Relaxed structures from a DFT study of an adlayer of CH3 on Ir(100)

They can include metastable forms and reference structures, such as a clean host or a free molecule. Learned potentials proposed many of the starting structures, and made any amorphous part.

A slab (C13H39Ir80), relaxed in rev-vdW-DF2 with the first 48 atoms held:
132
Lattice="10.9144 0 0 0 10.9144 0 0 0 25" pbc="T T F"
Ir 0 0 6
Ir 2.729 0 6
Ir 5.457 0 6
Ir 8.186 0 6
Ir 0 2.729 6
Ir 2.729 2.729 6
Ir 5.457 2.729 6
Ir 8.186 2.729 6
Ir 0 5.457 6
Ir 2.729 5.457 6
Ir 5.457 5.457 6
Ir 8.186 5.457 6
Ir 0 8.186 6
Ir 2.729 8.186 6
Ir 5.457 8.186 6
Ir 8.186 8.186 6
Ir 1.364 1.364 7.929
Ir 4.093 1.364 7.929
Ir 6.822 1.364 7.929
Ir 9.55 1.364 7.929
Ir 1.364 4.093 7.929
Ir 4.093 4.093 7.929
Ir 6.822 4.093 7.929
Ir 9.55 4.093 7.929
Ir 1.364 6.822 7.929
Ir 4.093 6.822 7.929
Ir 6.822 6.822 7.929
Ir 9.55 6.822 7.929
Ir 1.364 9.55 7.929
Ir 4.093 9.55 7.929
Ir 6.822 9.55 7.929
Ir 9.55 9.55 7.929
Ir 0 0 9.859
Ir 2.729 0 9.859
Ir 5.457 0 9.859
Ir 8.186 0 9.859
Ir 0 2.729 9.859
Ir 2.729 2.729 9.859
Ir 5.457 2.729 9.859
Ir 8.186 2.729 9.859
Ir 0 5.457 9.859
Ir 2.729 5.457 9.859
Ir 5.457 5.457 9.859
Ir 8.186 5.457 9.859
Ir 0 8.186 9.859
Ir 2.729 8.186 9.859
Ir 5.457 8.186 9.859
Ir 8.186 8.186 9.859
Ir 1.352 1.371 11.825
Ir 4.1 1.376 11.825
Ir 6.807 1.356 11.825
Ir 9.563 1.352 11.828
Ir 1.357 4.082 11.827
Ir 4.102 4.084 11.825
Ir 6.809 4.107 11.824
Ir 9.566 4.103 11.825
Ir 1.365 6.815 11.818
Ir 4.098 6.819 11.818
Ir 6.833 6.812 11.823
Ir 9.541 6.809 11.823
Ir 1.355 9.552 11.818
Ir 4.095 9.56 11.816
Ir 6.83 9.563 11.822
Ir 9.536 9.56 11.823
Ir 8.183 2.729 13.564
Ir 2.733 5.485 13.639
Ir 0.026 8.185 13.624
Ir 5.431 8.195 13.626
Ir 2.721 10.875 13.64
Ir 8.174 0.043 13.703
Ir 5.497 2.742 13.703
Ir 10.87 2.726 13.703
Ir 8.193 5.412 13.699
Ir 0.03 5.481 13.714
Ir 5.437 5.493 13.711
Ir 2.739 8.182 13.686
Ir 0.011 10.884 13.719
Ir 5.427 10.902 13.712
Ir 2.728 2.72 13.765
Ir 8.19 8.183 13.767
H 2.617 0.251 15.441
C 2.7 1.421 15.413
C 2.736 3.969 15.448
H 10.624 8.083 15.438
C 6.913 8.18 15.424
C 9.467 8.161 15.427
H 5.755 8.284 15.439
H 2.728 5.126 15.48
C 8.117 0.369 15.773
C 10.485 2.717 15.769
C 5.806 2.834 15.772
C 8.251 5.022 15.757
C 0.347 5.844 15.784
C 5.18 5.831 15.791
C 2.833 8.156 15.801
C 0.222 10.563 15.804
C 5.143 10.678 15.798
H 3.594 1.573 16.012
H 1.813 1.697 15.985
H 9.412 2.787 15.974
H 1.85 3.713 16.028
H 3.633 3.725 16.016
H 0.95 6.733 15.96
H 4.726 6.793 16.014
H 7.059 7.267 15.993
H 9.219 7.281 16.017
H 7.187 9.046 16.024
H 9.315 9.065 16.01
H 0.608 9.571 16.033
H 4.181 10.23 16.042
H 7.142 0.717 16.093
H 8.864 1.097 16.083
H 6.705 2.293 16.076
H 5.908 3.858 16.108
H 7.497 4.297 16.057
H 9.214 4.626 16.052
H 10.846 1.801 16.233
H 2.695 7.142 16.191
H 3.803 8.512 16.159
H 2.067 8.804 16.24
H 0.909 0.347 16.274
H 5.205 0.737 16.278
H 4.951 2.418 16.315
H 0.04 3.57 16.26
H 0.86 5.02 16.273
H 4.544 5.079 16.25
H 6.151 5.773 16.281
H 8.08 5.95 16.322
H 10.31 5.969 16.295
H 5.915 10.063 16.25
H 8.309 10.347 16.312
H 10.174 10.683 16.294

A slab (C13H39Ir80), relaxed in rev-vdW-DF2 with the first 48 atoms held:
132
Lattice="10.9144 0 0 0 10.9144 0 0 0 25" pbc="T T F"
Ir 0 0 6
Ir 2.729 0 6
Ir 5.457 0 6
Ir 8.186 0 6
Ir 0 2.729 6
Ir 2.729 2.729 6
Ir 5.457 2.729 6
Ir 8.186 2.729 6
Ir 0 5.457 6
Ir 2.729 5.457 6
Ir 5.457 5.457 6
Ir 8.186 5.457 6
Ir 0 8.186 6
Ir 2.729 8.186 6
Ir 5.457 8.186 6
Ir 8.186 8.186 6
Ir 1.364 1.364 7.929
Ir 4.093 1.364 7.929
Ir 6.822 1.364 7.929
Ir 9.55 1.364 7.929
Ir 1.364 4.093 7.929
Ir 4.093 4.093 7.929
Ir 6.822 4.093 7.929
Ir 9.55 4.093 7.929
Ir 1.364 6.822 7.929
Ir 4.093 6.822 7.929
Ir 6.822 6.822 7.929
Ir 9.55 6.822 7.929
Ir 1.364 9.55 7.929
Ir 4.093 9.55 7.929
Ir 6.822 9.55 7.929
Ir 9.55 9.55 7.929
Ir 0 0 9.859
Ir 2.729 0 9.859
Ir 5.457 0 9.859
Ir 8.186 0 9.859
Ir 0 2.729 9.859
Ir 2.729 2.729 9.859
Ir 5.457 2.729 9.859
Ir 8.186 2.729 9.859
Ir 0 5.457 9.859
Ir 2.729 5.457 9.859
Ir 5.457 5.457 9.859
Ir 8.186 5.457 9.859
Ir 0 8.186 9.859
Ir 2.729 8.186 9.859
Ir 5.457 8.186 9.859
Ir 8.186 8.186 9.859
Ir 1.359 1.38 11.812
Ir 4.099 1.38 11.812
Ir 6.806 1.359 11.812
Ir 9.565 1.359 11.812
Ir 1.36 4.102 11.846
Ir 4.097 4.102 11.846
Ir 6.819 4.097 11.841
Ir 9.553 4.097 11.841
Ir 1.361 6.819 11.845
Ir 4.096 6.819 11.845
Ir 6.834 6.818 11.828
Ir 9.537 6.818 11.828
Ir 1.358 9.541 11.802
Ir 4.1 9.541 11.802
Ir 6.828 9.56 11.815
Ir 9.544 9.56 11.815
Ir 8.186 0.03 13.647
Ir 8.186 2.734 13.617
Ir 0.021 8.191 13.629
Ir 5.436 8.191 13.629
Ir 2.729 10.891 13.575
Ir 2.729 2.684 13.663
Ir 5.475 2.73 13.704
Ir 10.897 2.73 13.704
Ir 2.729 5.407 13.716
Ir 8.186 5.439 13.711
Ir 0.006 5.494 13.706
Ir 5.451 5.494 13.706
Ir 2.729 8.198 13.698
Ir 0.039 10.91 13.697
Ir 5.418 10.91 13.697
Ir 8.186 8.228 13.792
C 8.186 1.028 15.475
H 8.186 2.173 15.501
H 5.784 8.372 15.474
H 10.588 8.373 15.474
C 6.932 8.459 15.463
C 9.439 8.459 15.463
C 2.729 1.929 15.614
H 2.729 0.824 15.666
C 5.717 2.786 15.784
C 10.655 2.786 15.784
C 2.729 4.957 15.768
C 8.186 5.199 15.787
C 0.085 5.904 15.764
C 5.372 5.904 15.764
C 2.729 8.38 15.797
C 0.397 10.678 15.771
C 5.061 10.678 15.771
H 7.11 9.445 15.886
H 9.262 9.445 15.886
H 7.289 0.794 16.047
H 9.083 0.794 16.047
H 1.853 4.381 16.045
H 3.604 4.381 16.045
H 0.933 6.535 16.015
H 4.524 6.535 16.015
H 0.838 9.714 16.015
H 4.62 9.714 16.015
H 1.843 2.265 16.145
H 3.614 2.266 16.145
H 6.652 3.258 16.084
H 9.72 3.258 16.084
H 7.303 4.671 16.132
H 9.069 4.671 16.132
H 6.279 6.383 16.094
H 10.093 6.383 16.094
H 2.729 9.431 16.099
H 1.067 0.527 16.154
H 4.39 0.527 16.154
H 5.699 1.788 16.209
H 10.673 1.788 16.209
H 0.556 3.355 16.232
H 4.901 3.355 16.232
H 7.201 7.696 16.199
H 9.171 7.696 16.199
H 1.842 7.907 16.237
H 3.615 7.907 16.236
H 0.168 4.971 16.316
H 5.289 4.971 16.316
H 2.729 5.904 16.317
H 8.186 6.183 16.271
H 5.999 10.755 16.331
H 10.373 10.755 16.33

A slab (C14H42Ir80), relaxed in rev-vdW-DF2 with the first 48 atoms held:
136
Lattice="10.9144 0 0 0 10.9144 0 0 0 25" pbc="T T F"
Ir 0 0 6
Ir 2.729 0 6
Ir 5.457 0 6
Ir 8.186 0 6
Ir 0 2.729 6
Ir 2.729 2.729 6
Ir 5.457 2.729 6
Ir 8.186 2.729 6
Ir 0 5.457 6
Ir 2.729 5.457 6
Ir 5.457 5.457 6
Ir 8.186 5.457 6
Ir 0 8.186 6
Ir 2.729 8.186 6
Ir 5.457 8.186 6
Ir 8.186 8.186 6
Ir 1.364 1.364 7.929
Ir 4.093 1.364 7.929
Ir 6.822 1.364 7.929
Ir 9.55 1.364 7.929
Ir 1.364 4.093 7.929
Ir 4.093 4.093 7.929
Ir 6.822 4.093 7.929
Ir 9.55 4.093 7.929
Ir 1.364 6.822 7.929
Ir 4.093 6.822 7.929
Ir 6.822 6.822 7.929
Ir 9.55 6.822 7.929
Ir 1.364 9.55 7.929
Ir 4.093 9.55 7.929
Ir 6.822 9.55 7.929
Ir 9.55 9.55 7.929
Ir 0 0 9.859
Ir 2.729 0 9.859
Ir 5.457 0 9.859
Ir 8.186 0 9.859
Ir 0 2.729 9.859
Ir 2.729 2.729 9.859
Ir 5.457 2.729 9.859
Ir 8.186 2.729 9.859
Ir 0 5.457 9.859
Ir 2.729 5.457 9.859
Ir 5.457 5.457 9.859
Ir 8.186 5.457 9.859
Ir 0 8.186 9.859
Ir 2.729 8.186 9.859
Ir 5.457 8.186 9.859
Ir 8.186 8.186 9.859
Ir 1.356 4.077 11.829
Ir 4.084 4.071 11.806
Ir 6.825 4.083 11.821
Ir 1.364 6.821 11.801
Ir 6.822 6.821 11.802
Ir 9.554 6.787 11.806
Ir 4.09 6.856 11.806
Ir 1.373 9.565 11.829
Ir 6.819 9.559 11.821
Ir 9.559 9.571 11.805
Ir 1.364 1.364 11.861
Ir 4.094 1.354 11.862
Ir 6.822 1.364 11.85
Ir 9.55 1.374 11.862
Ir 9.549 4.091 11.857
Ir 4.095 9.551 11.857
Ir 2.75 5.469 13.616
Ir 5.489 5.471 13.603
Ir 8.155 8.172 13.603
Ir 10.894 8.173 13.617
Ir 0.004 0.001 13.704
Ir 5.466 0.012 13.702
Ir 2.725 2.727 13.704
Ir 8.177 2.715 13.702
Ir 5.458 2.775 13.703
Ir 10.906 2.766 13.706
Ir 0.056 5.478 13.693
Ir 8.159 5.462 13.706
Ir 2.673 8.165 13.693
Ir 5.484 8.18 13.706
Ir 2.737 10.876 13.706
Ir 8.185 10.867 13.703
C 3.919 5.647 15.326
C 9.725 7.995 15.327
H 5.054 5.381 15.384
H 8.59 8.258 15.384
H 3.918 6.635 15.747
H 9.727 7.006 15.748
C 0.057 0.096 15.782
C 5.494 0.225 15.768
C 8.15 2.502 15.768
C 2.672 2.63 15.782
C 10.809 3.067 15.765
C 5.481 3.2 15.764
C 0.434 5.695 15.759
C 7.94 5.652 15.795
C 2.295 7.946 15.758
C 5.704 7.989 15.794
C 8.163 10.441 15.764
C 2.835 10.574 15.766
H 9.953 3.679 16.003
H 6.328 3.822 16.017
H 0.528 6.73 16.041
H 2.2 6.911 16.038
H 7.316 9.82 16.017
H 3.69 9.961 16.004
H 0.896 0.699 16.108
H 6.393 0.731 16.08
H 4.639 0.804 16.084
H 9.005 1.923 16.084
H 1.834 2.027 16.108
H 7.25 1.995 16.079
H 0.778 3.568 16.114
H 4.588 3.693 16.1
H 3.538 4.929 16.058
H 1.349 5.182 16.072
H 7.829 6.685 16.12
H 5.817 6.956 16.119
H 1.381 8.459 16.072
H 10.105 8.713 16.059
H 9.056 9.948 16.1
H 1.952 10.074 16.114
H 10.058 0.533 16.168
H 3.586 2.193 16.167
H 2.549 3.626 16.224
H 7.055 5.133 16.167
H 6.589 8.509 16.167
H 0.18 10.015 16.224
H 8.083 0.448 16.331
H 2.915 0.604 16.288
H 10.729 2.123 16.289
H 5.562 2.28 16.332
H 8.177 3.473 16.256
H 8.814 5.223 16.297
H 10.513 5.276 16.317
H 3.132 8.364 16.316
H 4.83 8.417 16.298
H 5.467 10.168 16.256

A slab (C14H42Ir80), relaxed in rev-vdW-DF2 with the first 48 atoms held:
136
Lattice="10.9144 0 0 0 10.9144 0 0 0 25" pbc="T T F"
Ir 0 0 6
Ir 2.729 0 6
Ir 5.457 0 6
Ir 8.186 0 6
Ir 0 2.729 6
Ir 2.729 2.729 6
Ir 5.457 2.729 6
Ir 8.186 2.729 6
Ir 0 5.457 6
Ir 2.729 5.457 6
Ir 5.457 5.457 6
Ir 8.186 5.457 6
Ir 0 8.186 6
Ir 2.729 8.186 6
Ir 5.457 8.186 6
Ir 8.186 8.186 6
Ir 1.364 1.364 7.929
Ir 4.093 1.364 7.929
Ir 6.822 1.364 7.929
Ir 9.55 1.364 7.929
Ir 1.364 4.093 7.929
Ir 4.093 4.093 7.929
Ir 6.822 4.093 7.929
Ir 9.55 4.093 7.929
Ir 1.364 6.822 7.929
Ir 4.093 6.822 7.929
Ir 6.822 6.822 7.929
Ir 9.55 6.822 7.929
Ir 1.364 9.55 7.929
Ir 4.093 9.55 7.929
Ir 6.822 9.55 7.929
Ir 9.55 9.55 7.929
Ir 0 0 9.859
Ir 2.729 0 9.859
Ir 5.457 0 9.859
Ir 8.186 0 9.859
Ir 0 2.729 9.859
Ir 2.729 2.729 9.859
Ir 5.457 2.729 9.859
Ir 8.186 2.729 9.859
Ir 0 5.457 9.859
Ir 2.729 5.457 9.859
Ir 5.457 5.457 9.859
Ir 8.186 5.457 9.859
Ir 0 8.186 9.859
Ir 2.729 8.186 9.859
Ir 5.457 8.186 9.859
Ir 8.186 8.186 9.859
Ir 1.363 1.361 11.82
Ir 6.81 1.374 11.849
Ir 9.521 1.368 11.822
Ir 1.374 4.097 11.79
Ir 4.094 4.084 11.807
Ir 6.829 4.095 11.825
Ir 9.53 4.111 11.836
Ir 1.351 6.797 11.821
Ir 6.831 6.833 11.808
Ir 9.568 6.781 11.822
Ir 4.091 6.857 11.81
Ir 1.352 9.557 11.836
Ir 6.818 9.571 11.827
Ir 9.565 9.569 11.82
Ir 4.085 1.362 11.858
Ir 4.084 9.559 11.859
Ir 0 2.709 13.594
Ir 2.699 5.446 13.616
Ir 5.432 5.497 13.626
Ir 10.906 8.143 13.646
Ir 8.172 8.172 13.601
Ir 5.454 0.027 13.701
Ir 10.91 0.041 13.694
Ir 2.707 2.733 13.691
Ir 8.171 2.736 13.702
Ir 5.454 2.786 13.695
Ir 8.137 5.481 13.715
Ir 2.679 8.17 13.676
Ir 5.493 8.2 13.694
Ir 2.716 10.893 13.703
Ir 8.183 10.898 13.709
Ir 0.088 5.462 14.074
H 10.568 2.651 15.243
C 4.259 5.722 15.338
C 10.746 3.882 15.398
H 3.168 5.297 15.395
C 9.727 8.126 15.355
H 8.621 8.476 15.371
H 4.163 6.739 15.657
C 2.458 8 15.75
C 5.434 0.269 15.768
C 10.907 0.393 15.767
C 8.187 2.658 15.795
C 2.559 2.805 15.782
C 5.475 3.187 15.752
C 7.907 5.758 15.79
C 5.801 8.09 15.776
C 8.18 10.581 15.786
C 2.714 10.688 15.775
H 9.803 4.029 15.909
H 9.673 7.174 15.851
H 6.222 3.932 15.997
H 10.162 8.883 16.015
H 6.346 0.754 16.082
H 4.59 0.878 16.061
H 10.008 0.898 16.1
H 0.851 0.981 16.071
H 7.348 2.069 16.134
H 1.646 2.322 16.125
H 4.51 3.538 16.068
H 0.632 3.794 16.125
H 4.686 5.128 16.149
C 0.449 5.99 16.145
H 7.811 6.803 16.073
H 2.401 6.973 16.068
H 5.942 7.064 16.106
H 1.55 8.508 16.082
H 6.675 8.643 16.115
H 7.338 9.967 16.078
H 3.578 10.117 16.078
H 9.08 10.114 16.146
H 1.83 10.167 16.101
H 9.094 2.204 16.195
H 3.397 2.276 16.23
H 8.076 3.643 16.238
H 2.557 3.827 16.18
H 7.005 5.264 16.164
H 8.092 0.608 16.314
H 2.745 0.739 16.265
H 5.682 2.294 16.328
H 8.77 5.351 16.327
H 0.56 7.053 16.277
H 3.303 8.466 16.251
H 4.928 8.501 16.292
H 5.376 10.218 16.265
H 0.059 10.351 16.305
H 1.359 5.497 16.514
H 10.536 5.656 16.786

A slab (C14H42Ir80), relaxed in rev-vdW-DF2 with the first 48 atoms held:
136
Lattice="10.9144 0 0 0 10.9144 0 0 0 25" pbc="T T F"
Ir 0 0 6
Ir 2.729 0 6
Ir 5.457 0 6
Ir 8.186 0 6
Ir 0 2.729 6
Ir 2.729 2.729 6
Ir 5.457 2.729 6
Ir 8.186 2.729 6
Ir 0 5.457 6
Ir 2.729 5.457 6
Ir 5.457 5.457 6
Ir 8.186 5.457 6
Ir 0 8.186 6
Ir 2.729 8.186 6
Ir 5.457 8.186 6
Ir 8.186 8.186 6
Ir 1.364 1.364 7.929
Ir 4.093 1.364 7.929
Ir 6.822 1.364 7.929
Ir 9.55 1.364 7.929
Ir 1.364 4.093 7.929
Ir 4.093 4.093 7.929
Ir 6.822 4.093 7.929
Ir 9.55 4.093 7.929
Ir 1.364 6.822 7.929
Ir 4.093 6.822 7.929
Ir 6.822 6.822 7.929
Ir 9.55 6.822 7.929
Ir 1.364 9.55 7.929
Ir 4.093 9.55 7.929
Ir 6.822 9.55 7.929
Ir 9.55 9.55 7.929
Ir 0 0 9.859
Ir 2.729 0 9.859
Ir 5.457 0 9.859
Ir 8.186 0 9.859
Ir 0 2.729 9.859
Ir 2.729 2.729 9.859
Ir 5.457 2.729 9.859
Ir 8.186 2.729 9.859
Ir 0 5.457 9.859
Ir 2.729 5.457 9.859
Ir 5.457 5.457 9.859
Ir 8.186 5.457 9.859
Ir 0 8.186 9.859
Ir 2.729 8.186 9.859
Ir 5.457 8.186 9.859
Ir 8.186 8.186 9.859
Ir 6.822 1.364 11.848
Ir 1.358 4.081 11.83
Ir 4.093 4.073 11.809
Ir 6.825 4.079 11.817
Ir 1.364 6.821 11.806
Ir 6.822 6.822 11.802
Ir 9.559 6.792 11.809
Ir 4.084 6.851 11.809
Ir 1.371 9.562 11.83
Ir 6.818 9.564 11.817
Ir 9.55 9.57 11.809
Ir 1.364 1.364 11.857
Ir 4.094 1.351 11.861
Ir 9.549 1.378 11.861
Ir 9.557 4.094 11.856
Ir 4.086 9.549 11.856
Ir 5.484 5.443 13.603
Ir 2.753 5.485 13.623
Ir 8.159 8.201 13.603
Ir 10.891 8.158 13.623
Ir 2.721 0.011 13.704
Ir 8.172 0.015 13.702
Ir 0.008 2.718 13.704
Ir 5.471 2.713 13.701
Ir 2.736 2.774 13.695
Ir 8.192 2.777 13.702
Ir 0.05 5.458 13.704
Ir 8.153 5.49 13.691
Ir 2.678 8.185 13.704
Ir 5.49 8.152 13.691
Ir 5.451 10.867 13.702
Ir 10.907 10.869 13.695
H 4.902 5.127 15.44
C 3.899 5.681 15.368
C 9.744 7.961 15.366
H 8.739 8.514 15.438
C 2.734 3.141 15.75
H 4.075 6.697 15.652
H 9.569 6.946 15.65
C 10.911 10.501 15.75
C 8.129 0.114 15.787
C 2.701 0.201 15.772
C 0.029 2.527 15.772
C 5.515 2.615 15.787
C 8.269 3.12 15.759
C 0.338 5.607 15.784
C 7.845 5.789 15.761
C 5.797 7.854 15.761
C 2.39 8.036 15.784
C 5.376 10.523 15.759
H 9.136 3.714 16.003
H 1.918 3.796 16.021
H 5.89 6.813 16.034
H 7.752 6.83 16.033
H 0.812 9.847 16.02
H 4.509 9.929 16.004
H 1.807 0.717 16.085
H 7.26 0.668 16.119
H 3.565 0.764 16.092
H 0.923 2.011 16.084
H 10.08 1.964 16.093
H 6.385 2.061 16.118
H 3.659 3.586 16.06
H 7.392 3.646 16.087
H 1.215 5.066 16.138
H 6.935 5.282 16.099
H 0.47 6.636 16.103
H 2.259 7.007 16.102
H 6.707 8.361 16.099
H 1.513 8.575 16.139
H 6.253 9.997 16.086
H 9.986 10.057 16.061
H 9.017 0.613 16.158
H 4.628 2.116 16.159
H 5.563 3.615 16.243
H 3.348 5.187 16.172
H 10.293 8.457 16.17
H 8.082 10.028 16.244
H 0.108 0.508 16.307
H 5.326 0.552 16.292
H 2.623 2.22 16.307
H 8.319 2.177 16.292
H 0.016 3.498 16.258
H 10.372 5.2 16.293
H 8.681 5.367 16.318
H 4.961 8.277 16.318
H 3.271 8.443 16.293
H 2.714 10.144 16.257

A slab (C14H42Ir80), relaxed in rev-vdW-DF2 with the first 48 atoms held:
136
Lattice="10.9144 0 0 0 10.9144 0 0 0 25" pbc="T T F"
Ir 0 0 6
Ir 2.729 0 6
Ir 5.457 0 6
Ir 8.186 0 6
Ir 0 2.729 6
Ir 2.729 2.729 6
Ir 5.457 2.729 6
Ir 8.186 2.729 6
Ir 0 5.457 6
Ir 2.729 5.457 6
Ir 5.457 5.457 6
Ir 8.186 5.457 6
Ir 0 8.186 6
Ir 2.729 8.186 6
Ir 5.457 8.186 6
Ir 8.186 8.186 6
Ir 1.364 1.364 7.929
Ir 4.093 1.364 7.929
Ir 6.822 1.364 7.929
Ir 9.55 1.364 7.929
Ir 1.364 4.093 7.929
Ir 4.093 4.093 7.929
Ir 6.822 4.093 7.929
Ir 9.55 4.093 7.929
Ir 1.364 6.822 7.929
Ir 4.093 6.822 7.929
Ir 6.822 6.822 7.929
Ir 9.55 6.822 7.929
Ir 1.364 9.55 7.929
Ir 4.093 9.55 7.929
Ir 6.822 9.55 7.929
Ir 9.55 9.55 7.929
Ir 0 0 9.859
Ir 2.729 0 9.859
Ir 5.457 0 9.859
Ir 8.186 0 9.859
Ir 0 2.729 9.859
Ir 2.729 2.729 9.859
Ir 5.457 2.729 9.859
Ir 8.186 2.729 9.859
Ir 0 5.457 9.859
Ir 2.729 5.457 9.859
Ir 5.457 5.457 9.859
Ir 8.186 5.457 9.859
Ir 0 8.186 9.859
Ir 2.729 8.186 9.859
Ir 5.457 8.186 9.859
Ir 8.186 8.186 9.859
Ir 4.074 1.354 11.825
Ir 6.844 1.357 11.826
Ir 4.067 4.088 11.804
Ir 6.853 4.09 11.806
Ir 1.355 6.797 11.821
Ir 4.088 6.824 11.808
Ir 6.826 6.825 11.806
Ir 9.559 6.799 11.816
Ir 1.354 9.567 11.817
Ir 4.094 9.56 11.821
Ir 6.816 9.565 11.819
Ir 9.557 9.572 11.816
Ir 1.364 1.368 11.863
Ir 9.557 1.368 11.863
Ir 1.36 4.099 11.867
Ir 9.559 4.098 11.865
Ir 5.461 2.739 13.599
Ir 5.457 5.495 13.61
Ir 2.767 8.189 13.609
Ir 8.136 8.191 13.603
Ir 5.458 0.049 13.679
Ir 0.01 2.74 13.71
Ir 2.745 2.723 13.709
Ir 8.187 2.725 13.71
Ir 2.772 5.48 13.724
Ir 8.145 5.484 13.723
Ir 10.909 5.465 13.733
Ir 5.455 8.18 13.684
Ir 10.909 8.173 13.746
Ir 0.001 10.909 13.711
Ir 2.747 10.878 13.712
Ir 8.168 10.887 13.713
C 5.482 3.882 15.304
C 1.333 8.049 15.343
C 9.539 8.097 15.319
H 8.377 8.365 15.348
H 5.499 5.059 15.357
H 2.487 8.307 15.371
C 5.461 0.53 15.708
C 0.007 0.047 15.788
C 2.825 2.646 15.799
C 8.185 2.651 15.8
C 0.084 2.893 15.769
C 10.877 5.521 15.828
C 3.14 5.796 15.802
C 7.785 5.806 15.803
H 1.339 7.073 15.786
H 9.518 7.131 15.781
C 5.446 8.05 15.791
C 2.887 10.511 15.785
C 8.028 10.547 15.79
H 4.602 3.683 15.898
H 6.376 3.667 15.87
H 4.555 1.043 15.975
H 6.292 1.17 15.959
H 0.92 3.506 16.039
H 3.496 6.804 15.999
H 7.35 6.785 15.982
H 3.752 9.896 16.007
H 7.221 9.856 16.011
H 0.92 0.523 16.126
H 10.065 0.612 16.137
H 8.948 1.961 16.146
H 10.106 3.356 16.141
H 5.443 7.008 16.121
H 1.024 8.781 16.09
H 9.833 8.841 16.057
H 2.055 1.98 16.169
H 3.782 2.286 16.172
H 7.233 2.316 16.214
H 2.653 3.637 16.219
H 8.392 3.642 16.206
H 10.043 4.93 16.178
H 0.854 5.047 16.213
H 3.88 5.125 16.23
H 4.561 8.529 16.222
H 6.329 8.529 16.23
H 2.014 10.018 16.177
H 8.938 10.142 16.198
H 2.983 0.527 16.333
H 7.835 0.554 16.325
H 0.197 1.952 16.276
H 7.113 5.08 16.253
H 10.813 6.492 16.311
H 10.885 9.981 16.266
H 5.525 10.52 16.289
H 2.234 5.645 16.389
H 8.707 5.74 16.377

A slab (C15H45Ir80), relaxed in rev-vdW-DF2 with the first 48 atoms held:
140
Lattice="10.9144 0 0 0 10.9144 0 0 0 25" pbc="T T F"
Ir 0 0 6
Ir 2.729 0 6
Ir 5.457 0 6
Ir 8.186 0 6
Ir 0 2.729 6
Ir 2.729 2.729 6
Ir 5.457 2.729 6
Ir 8.186 2.729 6
Ir 0 5.457 6
Ir 2.729 5.457 6
Ir 5.457 5.457 6
Ir 8.186 5.457 6
Ir 0 8.186 6
Ir 2.729 8.186 6
Ir 5.457 8.186 6
Ir 8.186 8.186 6
Ir 1.364 1.364 7.929
Ir 4.093 1.364 7.929
Ir 6.822 1.364 7.929
Ir 9.55 1.364 7.929
Ir 1.364 4.093 7.929
Ir 4.093 4.093 7.929
Ir 6.822 4.093 7.929
Ir 9.55 4.093 7.929
Ir 1.364 6.822 7.929
Ir 4.093 6.822 7.929
Ir 6.822 6.822 7.929
Ir 9.55 6.822 7.929
Ir 1.364 9.55 7.929
Ir 4.093 9.55 7.929
Ir 6.822 9.55 7.929
Ir 9.55 9.55 7.929
Ir 0 0 9.859
Ir 2.729 0 9.859
Ir 5.457 0 9.859
Ir 8.186 0 9.859
Ir 0 2.729 9.859
Ir 2.729 2.729 9.859
Ir 5.457 2.729 9.859
Ir 8.186 2.729 9.859
Ir 0 5.457 9.859
Ir 2.729 5.457 9.859
Ir 5.457 5.457 9.859
Ir 8.186 5.457 9.859
Ir 0 8.186 9.859
Ir 2.729 8.186 9.859
Ir 5.457 8.186 9.859
Ir 8.186 8.186 9.859
Ir 6.83 1.365 11.846
Ir 1.367 4.091 11.847
Ir 4.085 4.084 11.84
Ir 6.832 4.08 11.835
Ir 1.367 6.813 11.824
Ir 4.084 6.825 11.826
Ir 6.825 6.806 11.8
Ir 9.559 6.799 11.807
Ir 1.361 9.567 11.832
Ir 4.08 9.555 11.835
Ir 6.813 9.568 11.806
Ir 9.55 9.576 11.808
Ir 1.357 1.366 11.859
Ir 4.089 1.362 11.851
Ir 9.544 1.371 11.862
Ir 9.55 4.09 11.852
Ir 5.459 5.435 13.622
Ir 5.487 8.149 13.645
Ir 8.174 8.205 13.551
Ir 10.87 8.174 13.626
Ir 2.724 0.025 13.695
Ir 8.167 0.001 13.716
Ir 5.475 2.677 13.681
Ir 10.91 2.715 13.694
Ir 2.73 2.771 13.714
Ir 8.186 2.779 13.72
Ir 0.026 5.453 13.685
Ir 2.759 5.511 13.702
Ir 8.188 5.515 13.719
Ir 2.699 8.205 13.659
Ir 5.442 10.849 13.691
Ir 10.903 10.869 13.719
C 5.417 5.017 15.625
C 10.113 8.033 15.565
C 5.58 2.264 15.722
C 10.887 2.469 15.746
C 0.224 5.361 15.737
C 5.968 7.865 15.655
C 2.342 8.363 15.681
H 9.214 8.635 15.748
C 5.283 10.381 15.727
C 8.114 0.02 15.801
C 2.76 0.255 15.756
C 2.699 3.041 15.776
C 8.23 3.122 15.786
H 4.63 4.314 15.776
H 6.351 4.528 15.797
C 3.001 5.858 15.759
C 8.149 5.979 15.786
H 6.341 6.881 15.778
H 9.843 7.024 15.753
H 1.86 9.302 15.807
C 10.881 10.559 15.784
H 6.383 1.577 15.913
H 3.744 6.623 15.921
H 4.522 9.635 15.876
H 3.524 0.969 15.99
H 4.637 1.838 16.02
H 0.859 1.925 16.017
H 10.008 1.907 16.016
H 1.044 4.724 16.014
H 8.09 7.041 15.988
H 6.764 8.531 15.996
H 1.804 0.62 16.1
H 9.093 3.709 16.062
H 1.973 3.779 16.068
H 1.664 7.613 16.055
H 6.222 9.995 16.067
H 9.979 10.066 16.073
H 7.23 0.489 16.214
H 8.965 0.563 16.194
H 3.663 3.329 16.178
H 7.364 3.634 16.172
H 10.25 4.917 16.17
H 2.074 6.172 16.191
H 0.39 6.328 16.204
H 0.763 9.938 16.166
H 8.137 9.913 16.209
H 5.059 0.326 16.338
H 0.014 0.568 16.341
H 2.428 2.149 16.314
H 8.267 2.163 16.297
H 10.887 3.39 16.309
H 3.28 4.973 16.3
H 7.328 5.519 16.32
H 9.026 5.606 16.295
H 5.28 5.852 16.3
H 5.085 8.004 16.287
H 3.271 8.346 16.261
H 10.889 8.335 16.269
H 3.003 10.279 16.317
H 5.733 3.121 16.363
